{"formula": "monoclinic F1 N5 Y6(010)", "sg": "C2/m", "case": "5.2 Å slab", "xc": "r2SCAN", "density of states within about 0.2 eV of the Fermi level [states/eV per atom]": 0.679}
{"formula": "Ag4Cu", "sg": "P4/mmm", "xc": "HSE06", "density of states within about 0.2 eV of the Fermi level [states/eV per atom]": 0.239}
{"formula": "Sc3Ru2IrAl3", "sg": "P-62m", "xc": "HSE06", "density of states within about 0.2 eV of the Fermi level [states/eV per atom]": 0.523}
{"formula": "CoMnS3", "sg": "P21/m", "case": "(100) surface, 11.3 Å film", "xc": "PBEsol", "density of states within about 0.2 eV of the Fermi level [states/eV per atom]": 0.550, "spin polarisation near the Fermi level [%]": 6.33, "largest spin moment on one atom [μB]": 2.617}
{"formula": "monoclinic intermetallic Ni7Zn3(010)", "sg": "C2/m", "case": "3.6 Å slab", "xc": "HSE06", "remark": "doubtful: the cells may be in different spin or electronic states, so their differences needn't come from the stated change", "density of states within about 0.2 eV of the Fermi level [states/eV per atom]": 0.169, "spin polarisation near the Fermi level [%]": 29.11, "largest spin moment on one atom [μB]": 1.015}
{"formula": "Ti3Co2Au3", "sg": "P-62m", "case": "(10-10) surface, 5.9 Å film", "xc": "r2SCAN", "density of states within about 0.2 eV of the Fermi level [states/eV per atom]": 0.909}
{"formula": "tetragonal intermetallic MnAuZn2", "sg": "I-4m2", "xc": "HSE12s", "density of states within about 0.2 eV of the Fermi level [states/eV per atom]": 0.246, "spin polarisation near the Fermi level [%]": -12.79, "largest spin moment on one atom [μB]": 4.512}
{"formula": "intermetallic Fe2CoPt3", "case": "(010) thin film, ~11 Å slab cut parallel to {110} of the tetragonal parent structure, with Ru occupying the outermost Fe sites", "xc": "HSE06", "density of states within about 0.2 eV of the Fermi level [states/eV per atom]": 0.429, "spin polarisation near the Fermi level [%]": -37.32, "largest spin moment on one atom [μB]": 3.587}
{"formula": "LaSc2Ga2", "sg": "I4/mmm", "case": "(100) surface, 4.4 Å film", "xc": "PBEsol", "density of states within about 0.2 eV of the Fermi level [states/eV per atom]": 1.095}
{"formula": "orthorhombic intermetallic ScHfAg(001)", "sg": "Pnma", "case": "18.1 Å slab", "xc": "r2SCAN+SOC", "density of states within about 0.2 eV of the Fermi level [states/eV per atom]": 1.385}
{"formula": "tetragonal intermetallic Rh2Pt3(110)", "sg": "I4/mmm", "case": "5.8 Å slab", "xc": "BEEF-vdW", "density of states within about 0.2 eV of the Fermi level [states/eV per atom]": 1.929}
{"formula": "CaMg2Cu2", "case": "(010) film, about 9 Å thick (on the ordered crystal's own axes), with In for the outermost Mg", "xc": "LDA", "remark": "doubtful", "density of states within about 0.2 eV of the Fermi level [states/eV per atom]": 0.745}